DFT results

CoPd9Cu2 (P4/mmm), neutral H interstitial, 48-atom cell, from the pure elements / N12 (remark: not the ground state; doubtful: it includes the strain energy of another functional's geometry) / formation energy: -0.11 eV
F4H5InNO (P-1), neutral vacant F site (site 3 of 4), 24-atom cell, from the pure elements / HSE (remark: doubtful: it includes the strain energy of another functional's geometry) / formation energy: 5.45 eV